compound & space group & case & method & distance from Au to its nearest atom (at the core) [Å] & Löwdin charge of Au (at the core) [e] & distance of its best site from the core's centre [Å] & excess Voronoi volume of its best site in the clean core [%] \\
\hline
Cu & Fm-3m & Au on Cu's site at the 1/2⟨110⟩ edge dislocation, Burgers vector 1/2⟨110⟩, line along ⟨112⟩, glide plane (111), one defect per 8.7 Å of line & GGA-PBEsol & 2.53 & 0.13 & 4.3 & 5.9 \\